Computed values

We ran scalar-relativistic r²SCAN on an isolated Co⁰–Hf⁰ atom pair (lowest electronic state found, spin-unrestricted) and found that its mean-square total spin ⟨S²⟩ at a distance of 0.7 Å is 3.75, its mean-square total spin ⟨S²⟩ at a distance of 0.8 Å is 0.96, its mean-square total spin ⟨S²⟩ at a distance of 0.9 Å is 0.86, its mean-square total spin ⟨S²⟩ at a distance of 1 Å is 0.88, its mean-square total spin ⟨S²⟩ at a distance of 1.1 Å is 0.92 and its mean-square total spin ⟨S²⟩ at a distance of 1.2 Å is 0.94. We ran r²SCAN with HSE06 band edges + a polaron self-interaction correction on an yttrium-on-zirconium substitution (YZr) in zircon-type ZrSiO$_4$ (remark: less sure for a partly filled d or f shell; the host's gap may be too narrow; this method missed its lab check) and found that its (0/-1) level relative to the valence band maximum is 0.81 eV and its (0/-1) level's depth below the conduction band minimum is 5.64 eV. We ran harmonic transition-state theory on r²SCAN+rVV10//rev-vdW-DF2 on the reaction Ru(chd)(CO)3* + O* → Ru(cyclo[CH2CHCHCHCHCH])(CO)3* + OH* on Ru(10-15) (chd: 1,3-cyclohexadiene) (remark: the same calculation in rev-vdW-DF2 missed its lab check on barriers; the barrier may be far too high, as the path may not begin at the reactant's lowest pose) and found that its base-10 logarithm of the per-site forward rate constant in s⁻¹ at 200 °C and unit coverages is -1.1, its base-10 logarithm of the per-site forward rate constant in s⁻¹ at 300 °C and unit coverages is 1.4, its base-10 logarithm of the per-site forward rate constant in s⁻¹ at 400 °C and unit coverages is 3.2 and its log10 of the reverse rate coefficient in s⁻¹ per surface site at 300 °C, for unit coverages of the reacting species is -8.6. When the etch step (*N)2(*NH)Si(NH2) + HF(g) + NH3(g) → (*N)(*NH)SiF(NH2) + *NH + NH3(g) (HF breaking the Si-N back bond (to *N), with NH3 as the proton's relay) on β-Si3N4(0001) with 6.0 NH2 and 6.0 NH per nm² (1.50 nm² cell) is calculated with transition-state theory on ωB97M-V//r²SCAN+rVV10 with a CCSD(T) cluster correction (remark: r2SCAN+rVV10 missed its lab check on barriers), the log10 of the rate constant (s⁻¹) from the adsorbed state at 25 °C is -18.6, the log10 of the rate constant (s⁻¹) from the adsorbed state at 250 °C is -5.4 and the log10 of the rate constant (s⁻¹) from the adsorbed state at 600 °C is 1.7. We ran B3LYP-D4/C-PCM on Ga–As hydrolysis (cluster: Ga(OH)$_2$(H$_2$O)-AsH$_2$, model for: GaAs, reagent and solvent: water) (2 further explicit waters, in pure water, hydrolysis) (remark: this method missed its lab check; the metal has fewer neighbors than in many solids, so may react far more easily than its film; the metal may hold too few waters; ωB97M-V's barriers on metals are below measured ones) and found that its Gibbs free energy increase at 25 °C between the two points that define the ωB97M-V barrier is 61.2 kJ/mol. When an O atom (bonded to 2 Ga and 2 Zn; 3.78 Å from the defect) at an O vacancy holding one H (charge -1; as H on metal; the missing O was bonded to 2 In and 2 Zn; nearest metals In at 1.7 Å, Zn at 1.8 Å, In at 2.1 Å, Zn at 2.3 Å and Ga at 3.4 Å) in underdense amorphous InGaZnO$_4$ of density 5.24 g/cm³ is calculated with r2SCAN (remark: not checked against measurements; a learned potential made the glass; it may ionize in a larger cell; metals trap two of the electrons, and in HSE06 such forms are almost never as stable as charge +1; without the cell's charged background, about 0.2 eV higher per unit of positive charge; with the core hole its sign may differ), the initial-state ΔBE(O 1s) vs. the O mean in the defect-free film is 0.57 eV and the initial-state O 1s core-level shift (CLS) from the same atom's binding energy in the pristine structure is -0.13 eV. When the recoil ejection of Cl from the surface of H/Si(100)-(2×1) (1 H per dimer atom) + HCl (2.5 nm⁻²) (kick along the outward normal to the Cl atom, which has 1 Cl-Si bond to the surface and is outermost, 1.18 nm² cell at 0 K) is calculated with r2SCAN (remark: Bader's method divides the host's own bonds unreliably), the average Bader charge on the bonded Si neighbours prior to recoil is 1.83 e. We ran HSE06 ΔSCF on r²SCAN geometries on an In atom (neighbours O at 2.05, 2.10, 2.11, 2.11 and 2.18 Å; nearest metal In at 3.20 Å; 2.25 Å from the defect) at an O vacancy (charge +2; the missing O was bonded to 1 In and 2 Ga; nearest metals Ga at 2.0 Å, Ga at 2.1 Å, In at 2.2 Å, Ga at 3.2 Å and In at 3.2 Å) in a-In-Ga-O (cation ratio In:Ga = 3:1) (remark: not checked against measurements; a learned potential made the glass; without the cell's charged background, about 0.2 eV higher per unit of positive charge) and found that its In 3d XPS binding energy shift vs. the mean over In atoms in the defect-free film is -0.16 eV. We ran r²SCAN + T-matrix and Boltzmann transport on a vacancy on C's site in 3C-SiC in F-43m (charge +2, no free-carrier scattering, 1e20 defects/cm³) (remark: this method missed its lab check on dopants that give free carriers; the defect's scattering is probably a little low; a lower structure may have been missed; this charge state may not be the stable one) and found that its mean phonon relaxation rate due to defect scattering at 2 THz is 0.33 ns⁻¹, its mean phonon relaxation rate due to defect scattering at 3 THz is 2.2 ns⁻¹, its mean phonon relaxation rate due to defect scattering at 4 THz is 11 ns⁻¹, its mean phonon relaxation rate due to defect scattering at 6 THz is 330 ns⁻¹, its mean phonon relaxation rate due to defect scattering at 8 THz is 120 ns⁻¹ and its mean phonon relaxation rate due to defect scattering at 12 THz is 95 ns⁻¹. When the second transition state in the aqueous cleavage of the Si-O bond of Si(OH)-O at a corner of the prism Si6O9, on the edge between its two triangles, whose other corners bear H (a cluster model of SiO2) by OH⁻ (3 further explicit waters, etchant at 1 mol/L, associative path; at this point: Si-O breaks) is calculated with B3LYP-D4/C-PCM, the length of the Si–O bond to the leaving group is 2.319 Å and the magnitude of the imaginary wavenumber is 180 1/cm. When the homogeneous gas reaction in which In(CH$_3$)$_3$ and AlI$_3$ swap ligands to yield In(CH$_3$)$_2$I and Al(CH$_3$)I$_2$ is calculated with PW6B95-D3(BJ)//ωB97X-D3(BJ) (remark: not checked against measurements), the enthalpy of reaction at 298 K is -54.4 kJ/mol. When the reaction MoF6* + Si* → MoF5* + SiF* on Si-terminated tetragonal MoSi2(112) precovered with 16.9 Si per nm² (1.24 nm² cell) is calculated with harmonic transition-state theory on r²SCAN+rVV10//rev-vdW-DF2 (remark: the same calculation in rev-vdW-DF2 missed its lab check on clean surfaces' barriers; the layer rearranges into a lower form than its reference; the surface itself rearranges; the layer has a lower arrangement that the search missed; the path may rise further; only an estimate, as no saddle converged; may be too fast, as any rise to the separated fragments isn't counted), the base-10 logarithm of the per-site forward rate constant in s⁻¹ at 200 °C and unit coverages is -3.4, the base-10 logarithm of the per-site forward rate constant in s⁻¹ at 300 °C and unit coverages is -0.6 and the base-10 logarithm of the per-site forward rate constant in s⁻¹ at 400 °C and unit coverages is 1.4. When the aqueous cleavage of the Sn-O bond of Sn(OH)3-OSn(OH)3 (a cluster model of SnO2) by Cl⁻ (3 further explicit waters, etchant at 1 mol/L, a path on which the metal first binds the new group) is calculated with ωB97M-V/SMD//B3LYP-D4 (remark: this method missed its lab check; the metal has fewer neighbors than in many solids, so may react far more easily than its film; the metal may hold too few waters; ωB97M-V's barriers on metals are below measured ones; forms with a further bridge, which can be much lower, were left out), the contribution of the gas-phase electronic energy to Δ‡G at T = 25 °C is 42.6 kJ/mol, the continuum solvation contribution to the Gibbs energy of activation at 25 °C is 2.2 kJ/mol, the zero-point correction to the Gibbs free energy barrier at 25 °C is -0.5 kJ/mol, the thermal enthalpy contribution to the Gibbs free energy of activation at 25 °C is -2.1 kJ/mol and the -TΔS term in the Gibbs free energy barrier at 25 °C is 4.1 kJ/mol. When Si on Al's site in B2 RuAl in Pm-3m is calculated with RPBE (remark: not checked against measurements), the relaxation volume ΔV$_{rel}$ is -2.5 Å^3, the dE_f/dε for biaxial strain in the (001) plane, tension positive is 32 meV/% and the strain coefficient of the formation energy for uniaxial stress along [100], tension positive is 11 meV/%. When the reaction Ta(SiCl$_3$)Cl$_4$(g) + e⁻ → TaCl$_4$⁺(g) + SiCl$_3$⁻(g) + e⁻ is calculated with r²SCAN-D4//ωB97X-D3(BJ) (remark: not checked against measurements), the thermochemical threshold at 0 K is 6.19 eV. When gaseous POCl⁺ (doublet, cation of: chlorooxophosphorus) is calculated with ωB97X-D3(BJ), the harmonic frequency 1 of 3 (lowest to highest) is 265 1/cm, the harmonic frequency 2 of 3 (lowest to highest) is 595 1/cm and the harmonic frequency 3 of 3 (lowest to highest) is 1294 1/cm. When the gas-phase reaction SiHCl$_3$ + HCOOH → SiHCl$_2$OCHO + HCl is calculated with ωB97X-D3(BJ), the entropy change from separated reactants to the transition state on the singlet potential energy surface at 298 K and 1 bar is -175.9 J/(mol K) and the zero-point energy of the singlet transition state relative to the separated reactants is 4.0 kJ/mol. We ran HSE06 (partly with r²SCAN force constants) + T-matrix and Boltzmann transport on Ge on Ga's site in zinc-blende GaAs in F-43m (charge +1, no free-carrier scattering, 1e20 defects/cm³) (remark: the same calculation in r2SCAN missed its lab check on dopants that give free carriers; the defect's scattering is probably a little low) and found that its k$_L$ (T = 200 K) is 68.9 W/(m·K), its k$_L$ (T = 400 K) is 31.5 W/(m·K) and its k$_L$ (T = 600 K) is 19.9 W/(m·K). We ran r2SCAN on cleavage along the (10-10) plane of WC (tungsten carbide) in P-6m2 (WC-type structure, cut between atomic planes 1.68 Å apart, with C outermost on one side and W on the other) and found that its rigid decohesion energy at an opening of 1.05 Å is 5.701 J/m^2, its rigid decohesion energy at an opening of 1.4 Å is 7.094 J/m^2, its rigid decohesion energy at an opening of 1.9 Å is 8.120 J/m^2, its rigid decohesion energy at an opening of 2.6 Å is 8.474 J/m^2, its rigid decohesion energy at an opening of 3.6 Å is 8.583 J/m^2 and its unrelaxed cleavage energy at full separation is 8.619 J/m^2. When SiGe (F-43m) with B on 3.7% of the Ge sites (8.7×10²⁰ cm⁻³) (ordered alloy, periodic array of neutral dopants, at the undoped r2SCAN lattice, no spin-orbit coupling) is calculated with r2SCAN (remark: not checked against measurements), the ratio of doped to pristine band group velocity at the Fermi level, with supercell folding corrected for is 0.99, the retained spectral weight (unfolded band, Fermi surface) is 99 %, the fraction of the band's weight on boron at the Fermi surface is 1.8 % and the projection of the pristine host band onto the atom the dopant replaces, at the Fermi surface is 2.2 %. When an isolated Al adatom on Al(111) with 0.25 ML of Zn substituted into the surface layer is calculated with transition-state theory on RPBE with r²SCAN+rVV10's prefactor (remark: not checked against measurements; a lower route may have been missed; the added element's arrangement is assumed; only a scale, as the barrier is under 3 kT), the per-path rate constant for hopping in the lowest-barrier direction at 400 °C is 2.2e+11 s⁻¹. We ran rev-vdW-DF2//r²SCAN+rVV10 on the reaction O-H* + Ru(acac)3 → O-Ru(acac)2* + Hacac (Ru(acac)3 = tris(acetylacetonato)ruthenium) at a full inhibitor layer of (dimethylamino)trimethylsilane (bound by SiMe3(NMe2) + H* → SiC3H9* + C2H7N; 2.8 per nm²), less one molecule per cell, on amorphous SiO2 with 4.1 OH per nm² (1.45 nm² cell) (remark: not checked against measurements; one patch of a glass that a learned potential made; the slab has a lower form; the top may be a constrained point on the way into the layer) and found that its transition-state level, with the zero of energy at the separated reactants is 1.23 eV. We ran r2SCAN on a Ga atom (bonded to 5 O; 3.30 Å from the defect) at interstitial H (charge -1; as H on metal; nearest metals In at 1.8 Å, Ga at 2.1 Å, In at 2.3 Å, Ga at 3.3 Å and In at 3.4 Å) in a-In-Ga-O (cation ratio In:Ga = 1:1) (remark: not checked against measurements; a learned potential made the glass; usually not the lowest form at this charge; without the cell's charged background, about 0.2 eV higher per unit of positive charge; with the core hole its sign may differ) and found that its initial-state ΔBE(Ga 1s) vs. the Ga mean in the defect-free film is -0.20 eV and its initial-state Ga 1s core-level shift (CLS) from the same atom's binding energy in the pristine structure is -0.16 eV. When the breaking of the In-P bond in a cluster model of InP, In(OH)$_2$(H$_2$O)-PH$_2$, on reaction with H$_2$SO$_4$ in the aqueous phase (3 further explicit waters, etchant at 1 mol/L, its parts already together, a path on which the metal first binds the new group) is calculated with LC-ωPBE-D3(BJ)/SMD//B3LYP-D4 (remark: this method missed its lab check; the change with temperature is unreliable; the metal has fewer neighbors than in many solids, so may react far more easily than its film; the metal may hold too few waters; ωB97M-V's barriers on metals are below measured ones), the log10 of the per-bond transition state theory rate in s⁻¹ at 80 °C with 1 M preformed etchant complex is 2.8 and the log10 of the per-bond transition state theory rate in s⁻¹ at 160 °C with 1 M preformed etchant complex is 4.9.